Calculated properties

r2SCAN run on amorphous In-Ga oxide (In:Ga = 1:2), O atom (neighbours Ga at 1.85 Å (which has 5 O), Ga at 1.91 Å (3 O), In at 2.12 Å (6 O); 2.61 Å from the defect) at an O vacancy holding one H (charge -1; as H on metal; the missing O was bonded to 2 Ga; nearest metals Ga at 1.4 Å, Ga at 1.7 Å, Ga at 2.6 Å, In at 2.9 Å and In at 3.5 Å) (remark: not checked against measurements; a learned potential made the glass; metals trap two of the electrons, and in HSE06 such forms are almost never as stable as charge +1; without the cell's charged background, about 0.2 eV higher per unit of positive charge; with the core hole its sign may differ) finished: initial-state O 1s binding-energy shift (relative to its element's mean in the defect-free film) = -0.33 eV, initial-state O 1s binding-energy shift (relative to the same atom without the defect) = -0.34 eV